First-principles data

Formula  Space group  System  Theory  Remark  Result
SiC (silicon carbide)  #65  at 9 GPa  DFT-LDA  -  lowest q = 0 optical phonon frequency ν_opt (minus sign if imaginary) 212.6 cm-1
In4Te3 (tetraindium tritelluride)  #166  cell parameters taken from Bi4Te3  PET-OMAD-S (machine-learned potential)  -  lowest q = 0 optical phonon frequency ν_opt (minus sign if imaginary) 27.99 cm-1
VTaW2C2  #8  -  PET-OMat-S (machine-learned potential)  -  lowest q = 0 optical phonon frequency ν_opt (minus sign if imaginary) 121.5 cm-1
Al2In3P4Sb  #160  (0001) in-plane biaxial strain of +3%  DFT (r2SCAN)  -  lowest q = 0 optical phonon frequency ν_opt (minus sign if imaginary) 34.17 cm-1
ScAlO3 (scandium aluminate)  #31  -  SevenNet-0 (machine-learned potential)  -  lowest q = 0 optical phonon frequency ν_opt (minus sign if imaginary) -43.74 cm-1
BiSrBaF  #129  -  PBEsol+D3  -  lowest q = 0 optical phonon frequency ν_opt (minus sign if imaginary) 36.02 cm-1
IrMn3Hf2  #166  (11-20) in-plane biaxial strain of -2%  DFT (PBEsol)  not the ground state; doubtful  lowest q = 0 optical phonon frequency ν_opt (minus sign if imaginary) 99.77 cm-1
SnGeSi  P3m1  -1% biaxial strain in the (0001) plane  DFT (PBEsol)  -  lowest q = 0 optical phonon frequency ν_opt (minus sign if imaginary) 42.89 cm-1
CaMgBa2Se4  #10  -  r2SCAN+D3(BJ)  -  lowest q = 0 optical phonon frequency ν_opt (minus sign if imaginary) 56.31 cm-1; average high-frequency dielectric constant 5.354; directionally averaged long-wavelength refractive index 2.314
Zn2SnBe2Te5  #44  -  DFT (r2SCAN)  -  lowest q = 0 optical phonon frequency ν_opt (minus sign if imaginary) 22.88 cm-1
Au2RhZr  #123  -  DFT (r2SCAN)  -  lowest q = 0 optical phonon frequency ν_opt (minus sign if imaginary) 81.84 cm-1
AuNa4IBrCl  #10  +1.6% strain along [001], no Poisson relaxation  DFT (r2SCAN)  -  lowest q = 0 optical phonon frequency ν_opt (minus sign if imaginary) 37.59 cm-1; average high-frequency dielectric constant 3.432; directionally averaged long-wavelength refractive index 1.853
Ru5Ti  #65  -  PET-OMat-S (machine-learned potential)  -  lowest q = 0 optical phonon frequency ν_opt (minus sign if imaginary) 93.45 cm-1
NbMnLaO6  #149  -  hybrid DFT (HSE06)  -  lowest q = 0 optical phonon frequency ν_opt (minus sign if imaginary) 85.41 cm-1
Lu4S2TeSeH4  C2/m  -  DFT (PBEsol)  -  lowest q = 0 optical phonon frequency ν_opt (minus sign if imaginary) 82.17 cm-1; average high-frequency dielectric constant 9.641; directionally averaged long-wavelength refractive index 3.105
Ga2IrRuLa  #119  -  DFT (PBEsol)  -  lowest q = 0 optical phonon frequency ν_opt (minus sign if imaginary) 75.93 cm-1; 300 K lattice-scattering resistivity in the basal plane 50.94 uOhm cm; phonon-limited electrical resistivity ρ_c at 300 K 39.70 uOhm cm; λ 0.405; mean free path of electrons at 300 K 6.568 nm